Computed values

Bi(0001) on top of baddeleyite-type ZrO₂(1̄11) by r2SCAN+rVV10 => interfacial separation 2.29 Å
P-4m2 Si3Ge(110) [diamond structure (100)] on I4/mmm Ba2ZrS4(001) by r2SCAN+rVV10 => ideal work of separation 0.63 J m⁻², shortest nearest-neighbor distance across the interface 2.13 Å, interface dipole potential 1.73 eV
crystalline Ta3HfC4 on amorphous Al2O3 with 2 O/nm² between them by DFT-r2SCAN (remark: a learned potential made the glass; this method failed its lab check) => effective gate work function φm,eff 4.810 eV
Zn₀.₄₃₇₅Mg₀.₅₆₂₅S₀.₀₆₂₅Se₀.₉₃₇₅/GaAs heterojunction, (110) orientation, at the in-plane lattice constant of GaAs by HSE06 + SOC (remark: this method failed a lab check: barrier for electrons) => conduction band offset ΔEc (positive if lower in the first layer) -0.227 eV
a-SiTiO₄ in contact with 3C-SiC by DFT-r2SCAN (remark: a learned potential made the glass; this method failed its lab check) => dielectric film density 2.429 g/cc, optical permittivity of the dielectric 2.849
ScCu₂Ga/α-Ga₂O₃(0001) by DFT-r2SCAN => interface energy per unit area -1.74 J m⁻²
MoSi₂(001)/SiO₂(001) (P4₁2₁2) stack by r2SCAN+rVV10 => shortest nearest-neighbor distance across the interface 1.66 Å
P63/mmc Tb(10-11) on Pnma MgB4(100) by r2SCAN+rVV10 (remark: this method failed a lab check: work of separation) => ideal work of separation 2.73 J m⁻²
C₄₉-TiSi₂/H-terminated diamond(111) by r2SCAN with HSE06 band edges (remark: this method failed its lab check) => n-type SBH 4.81 eV, p-type SBH 0.48 eV
Pm-3m PdCu3(110) on R-3m KDyS2(10-11) by r2SCAN+rVV10 with HSE06 band edges (remark: this method failed a lab check: a barrier's change between two metals on one substrate; 4f levels left out) => n-type SBH 1.10 eV, p-type SBH 2.06 eV
MgGeAs₂(001)/Cu₃TaTe₄(100) stack by r2SCAN+rVV10 => ideal work of separation 0.70 J m⁻², shortest nearest-neighbor distance across the interface 2.48 Å, interface dipole potential 0.27 eV
a-Y₀.₈Ti₀.₂O₁.₆ in contact with GaN by r2SCAN with hybrid band edges (remark: a learned potential made the glass) => ΔEv (barrier for holes) 1.162 eV
Al(111) contact to 1L MoS₂ by r2SCAN+rVV10 with HSE06 band edges (remark: this method failed a lab check: a barrier's change between two contacts, against spectra) => n-type SBH 0.359 eV, p-type SBH 1.719 eV
Cr(110) on top of Ni₂Si(210) by r2SCAN+rVV10 => ideal work of separation 4.32 J m⁻², effective work of adhesion min(W_sep, 2γ_metal) 4.32 J m⁻², Young–Dupré contact angle 68 deg, interfacial separation 1.94 Å
RuO₂(110)/Cu₂HgSiSe₄(010) stack by r2SCAN+rVV10 (remark: this method failed a lab check: work of separation) => ideal work of separation 1.00 J m⁻²
crystalline TaWC₂ in contact with a-Al₂O₃, with 2 interfacial O atoms per nm² by DFT-r2SCAN (remark: a learned potential made the glass) => work function of the metal surface exposed by separating the interface 5.478 eV, rigid work of separation 2.743 J m⁻²